formula & space group & theory & remark & energy of mixing from Ag3In and Ag3Au in the Pmmn structure [meV/atom] \\
\hline
Ag12InAu3 & Fmm2, No. 42 & SG4 & doubtful: it includes the strain energy of another functional's geometry & -2.621 \\